| Formula | Space group | System | Theory | Remark | Result |
|---|---|---|---|---|---|
| 3C-SiC | F-43m | vacancy of C next to a vacancy of C, 3C polytype, charge +1, spin 1/2, about Cs symmetry, nucleus: C with 4 Si at 1.87 to 2.02 Å, 3.43 Å from the atom with the most spin, mean of 2 alike | PBEsol on HSE06 geometries | - | isotropic ¹³C hyperfine coupling a 40.0 MHz; axial ¹³C hyperfine coupling b (A∥ = a + 2b) 3.49 MHz; net spin on the atom (in its Voronoi cell) 0.040 electrons |
| ZnEt2 adsorbed on amorphous Si2N2O with 1.7 NH2, 3.4 OH and 3.4 NH per nm² | - | coverage 0.85 per nm², intact | HSE06-D3//r2SCAN+rVV10 | not checked against measurements; one small patch, and a learned potential made the glass; the surface is metastable, as it has a lower form | adsorption energy (negative if bound) -0.85 eV |